| Formula | System | Theory | Result |
|---|---|---|---|
| the gas-phase reaction Al(acnac)3 → Al(acnac)2 + acnac | acnac: 4-methylamino-3-penten-2-onato | PBE0-D3(BJ) | r(Al-N), leaving ligand, reactant geometry 2.019 Å; r(Al-O), leaving ligand, reactant geometry 1.886 Å; total WMBO to the leaving ligand 0.86; Bader fragment charge of the leaving ligand before dissociation -0.86 e; De to unrelaxed fragments 581 kJ mol⁻¹ |
| gas-phase reaction AlBr3(NMe3) → AlBr3 + NMe3 | - | PBE0-D3(BJ) | r(Al-N), leaving ligand, reactant geometry 2.013 Å; total WMBO to the leaving ligand 0.42; relaxed force constant of the dissociating bond 142 N/m; Bader fragment charge of the leaving ligand before dissociation 0.02 e; De to unrelaxed fragments 234 kJ mol⁻¹ |